Compound & Symmetry & Case & Theory & Seebeck coefficient at 900 K and a carrier concentration of 1e+18 cm⁻³ [μV/K] & Seebeck coefficient at 900 K and a carrier concentration of 1e+19 cm⁻³ [μV/K] & Seebeck coefficient at 900 K and a carrier concentration of 1e+20 cm⁻³ [μV/K] & Seebeck coefficient at 900 K and a carrier concentration of 1e+21 cm⁻³ [μV/K] \\
\hline
Ba$_2$Ni$_3$O$_8$ & C2/m, no. 12 & n-type conduction & HSE06+SOC & -821 & -623 & -425 & -231 \\